Simulation summary

| Compound | Case | Method | Remark | Infrared intensity (per cell, summed over both in-plane directions) [km/mol] |
|---|---|---|---|---|
| α-cristobalite SiO2(101) with a single-silanol density of 4.9 nm⁻² | band of the symmetric C-H stretch of CH3 bonded to C (one mode per cell) at the reacting site after the step O-SiMe3* + ZnEt2 → O-ZnEt* + SiMe3Et (earlier: SiMe3(NMe2) binds at O-H and loses NMe2 as HNMe2), cell area 1.6 nm² | PBEsol | not checked against measurements; the product may have lower forms; rough, from few k-points | 30 |